Crystal; Symmetry; Theory; Shear modulus [GPa]; Young's modulus of elasticity [GPa]
ScMgTiB6; No. 191; r2SCAN; 174; 402
MgGeP2; No. 115; r2SCAN; 34; 88
SrCo2Al9; No. 141; r2SCAN; 62; 154
Sr4As2O; No. 139; r2SCAN+rVV10; 37; 90